Ba2CuSi2O7 (P-421m, #113), substitutional S on the O site (site 1 of 3), substituted fraction x = 1/28 / r2SCAN meta-GGA / avg. dopant–NN distance (2 neighbors): 2.145 Å / change in cell volume per atom: 2.514 %
La2IrPt3Si4 (P-4m2, #115) / HSE06 hybrid DFT / average DOS within approximately ±0.4 eV of the Fermi level: 0.371 states/eV per atom